Simulation summary

crystal; case; functional; remark; log10 k (k in s⁻¹, reaction from the adsorbed state, 25 °C); log10 k (k in s⁻¹, reaction from the adsorbed state, 250 °C); log10 k (k in s⁻¹, reaction from the adsorbed state, 600 °C)
amorphous SiO2 with 4.1 Si-CH3 per nm²; etch step (*O)2Si(CH3)2 + HF(g) + NH3(g) → (*O)2SiF(CH3) + CH4(g) + NH3(g) (HF replacing CH3, with NH3 as the proton's relay), at the Si that starts bonded to O at 1.64, O at 1.65, C at 1.84 and C at 1.85 Å, whose 1.84 Å bond breaks, 1.45 nm² cell; transition-state theory on HSE06-D3(BJ)//r2SCAN+rVV10; "r2SCAN+rVV10 missed its lab check on barriers; a higher saddle may lie on the way; may include the release of crowding strain; one patch of a glass that a learned potential made; one site of one small amorphous model"; -17.2; -4.9; 1.5